First-principles data

Task: estimate the N12 result for the (311) surface of USi3 (space group Pm-3m) (12.0 Å film).
Answer: electron work function 3.70 eV

Q: What does PBEsol give for a (010) film of Y2IrGe (about 8 Å thick (on the ordered crystal's own axes), with Rh for the outermost Ir)?
A: The calculated bandgap energy is 0.00 eV.

Q: What does N12 give for neutral platinum on the silicon site (5-fold site) in calcium platinum gallium silicide Ca$_2$Pt$_4$GaSi$_3$ (space group P$\bar{4}$m2, tetragonal) (supercell size: 40 atoms, reference: pure elements) (remark: doubtful: it includes the strain energy of another functional's geometry)?
A: The formation energy is 1.47 eV.

Q: What does HSE06 give for a neutral vacant aluminum site (next to 6 Al, 2 Co, 2 Ir and 4 Ni) in Ir-Co-Ni-Al compound IrCoNiAl$_3$ (space group Amm2, orthorhombic) (24-atom simulation cell)?
A: The near-Fermi-level density of states (DOS, window half-width ≈ 0.4 eV) is 0.211 states/eV per atom, the near-E$_F$ spin polarization is 22.98 %, the cell spin magnetic moment is 4.313 μB and the maximum local spin moment is 1.441 μB.

Q: What does HISS give for the (010) face of lanthanum cobalt nitride LaCoN$_3$ (space group C2/m, monoclinic) (4.0 Å slab)?
A: The conduction band minimum below the vacuum level is 2.09 eV.

Q: What does r2SCAN give for indium incorporated on the germanium sublattice in beta-MoGe$_2$ (space group I4/mmm, tetragonal) (1 of 18 replaced)?
A: The lattice parameter along the a axis is 3.330 angstrom, the c lattice constant is 8.279 angstrom, the ⟨d$_{NN}$⟩ (dopant site, 10-fold coordination) is 2.789 angstrom and the ΔV$_{atom}$/V$_{atom}$ is 1.703 %.

Q: What does r2SCAN give for SiGe(010) (space group Cm, monoclinic) (d$_{slab}$ = 7.9 Å, hydrogen termination)?
A: The ionisation energy is 4.71 eV.

Q: What does r²SCAN+rVV10 give for In$_4$BSb$_5$ (space group Cm, monoclinic)?
A: The near-Fermi-level density of states (DOS, window half-width ≈ 0.4 eV) is 0.059 states/eV per atom.